First-principles data

Y-Mg-In compound YMgIn (P-62m), (11-20) face by r²SCAN → surface energy 1.14 J m-2
Ba8Bi4H2O (I4/mmm), (112) surface by r²SCAN → surface energy 0.48 J m-2
Sc2AlB6 (scandium aluminum boride) (Pbam), (101) face by r²SCAN → surface energy 2.63 J m-2
Cd4TeSeS2 (I-42m), (102) face by r²SCAN → surface energy 0.35 J m-2
Y2Si3O3N4 (P-421m), (101) surface by r²SCAN → surface energy 1.72 J m-2
Cu-Hf-Ga compound Cu2HfGa (Fm-3m), (110) face by r²SCAN → surface energy 1.58 J m-2
Y2TeO6 (P212121), (120) face by r²SCAN → surface energy 1.22 J m-2
ScAsTe (Pnma), (103) surface by r2SCAN+rVV10 → surface energy 0.82 J m-2
SrY2O2 (strontium yttrium oxide) (I4/mmm), (105) face by GGA-PBEsol → surface energy 0.69 J m-2
Mg3TeSe2 (Cmc21), (110) surface by r²SCAN → surface energy 0.43 J m-2
La2Pt3Ge (lanthanum platinum germanide) (R-3m), (01-15) face by r²SCAN → surface energy 1.02 J m-2
AgFeCl5 (silver iron chloride) (C2/c), (10-2) face by r2SCAN+rVV10 → surface energy 0.22 J m-2
Cd3Te2S (P3m1), (01-13) face by r²SCAN → surface energy 0.31 J m-2
rock-salt HfC, (100) face by r²SCAN → surface energy 1.86 J m-2 [experimental value: HfC (phase not stated): mean surface energy = 2.13 J/m² (1723 K, multiphase equilibrium)]
In5Se5Br (Pmn21), (110) face by r²SCAN → surface energy 0.35 J m-2
Ga4GeSb2Se (I-42m), (211) face by r²SCAN → surface energy 0.64 J m-2
Ti4NbGe3 (titanium niobium germanide) (P-31m), (10-10) face by r²SCAN → surface energy 2.14 J m-2
γ-N, (113) face by r2SCAN+rVV10 → surface energy 0.05 J m-2
Ba-Pd-Sn compound Ba2Pd2Sn (Fdd2), (011) face by r²SCAN → surface energy 0.71 J m-2
Sc-Ru-Al compound ScRu2Al (P4/mmm), (102) face by r²SCAN → surface energy 2.12 J m-2
VFe2AlB4 (vanadium iron aluminum boride) (Pmmm), (110) face by r²SCAN → surface energy 2.39 J m-2
Sr2PrSbO6 (P21/c), (001) face by r²SCAN → surface energy 1.11 J m-2
Ag3Se4Cl (C2), (310) face by r²SCAN → surface energy 0.16 J m-2
Ni8Ir3 (C2/m), (111) surface by r²SCAN → surface energy 2.50 J m-2